Computed values

gaseous OsI⁻ (quintet, anion of: osmium monoiodide) was studied in ωB97X-D3(BJ), where its Os–I interatomic distance equals 2.665 Å.